Simulation summary

compound, space group, method, energy of mixing from Na2MgZrSe4 and Li2MgZrSe4 in the P2/m structure [meV/atom]
NaLiMgZrSe4, P2/m, Hartree-Fock, 17.84